Computed values

amorphous InGaZnO4 cooled from the melt at 3 K/ps, O atom (bonded to 1 Ga and 2 Zn at 1.79 to 1.97 Å), defect-free, quenched sample 4
functional: LAK on r2SCAN geometries
remark: such values missed their lab check; a learned potential made the glass
nuclear quadrupole coupling constant C_Q of ¹⁷O: 4.91 MHz